DFT results

Crystal	System	Theory	Remark	Infrared intensity (per cell, field normal to the surface) [km/mol]
OH-terminated α-cristobalite SiO$_{2}$(101) with 4.9 single Si-OH groups per nm²	band of the antisymmetric deformation of CH3 bonded to Si (6 modes per cell) at the reacting site before the step O-SiMe3* + ZrCp(NMe2)3 → O-Zr(C5H5)(NMe2)2* + SiMe3(NMe2) (earlier: SiMe3(NMe2) binds at O-H and loses NMe2 as HNMe2), lateral cell size 1.6 nm²	r2SCAN+rVV10	not checked against measurements	8.4